r²SCAN predicts that Ba2 H4 Ru1 in I4/mmm, tetragonal (spin-paired calculation) has a formation energy of -0.45 eV atom⁻¹.

r²SCAN predicts that Li1 Mg1 Sn4 in P4/mmm, tetragonal has a formation energy of -0.04 eV atom⁻¹.

r2SCAN+rVV10 gives F12 P2 Se3 Tl2 in P$\bar{1}$, triclinic a formation energy of -2.27 eV atom⁻¹.

r²SCAN predicts that ThHf2B6 in P6/mmm has a formation energy of -0.88 eV atom⁻¹.

r2SCAN+rVV10 gives Br4 Ga1 Rb1 in Pnma, orthorhombic a formation energy of -1.36 eV atom⁻¹.

r2SCAN+rVV10 predicts that Ge3 K1 Na2 Ni1 in Cmcm, orthorhombic has a formation energy of -0.17 eV atom⁻¹.

r²SCAN predicts that CsCu4As2 in R-3m has a formation energy of -0.21 eV atom⁻¹.

r2SCAN+rVV10 gives Ba1 H1 N1 Sr1 in P2$_{1}$/m, monoclinic a formation energy of -0.76 eV atom⁻¹.

vdW-DF-cx gives Ca1 Cu2 O4 Sr1 in P4/mmm, tetragonal a formation energy of -1.89 eV atom⁻¹.

r²SCAN gives Ge3Te2Se in P3m1 a formation energy of -0.07 eV atom⁻¹.

r²SCAN gives C1 Ge1 Li1 N3 in P3m1, trigonal a formation energy of -0.21 eV atom⁻¹.

r2SCAN+rVV10 predicts that Sn2SeS3 in R-3m has a formation energy of -0.49 eV atom⁻¹.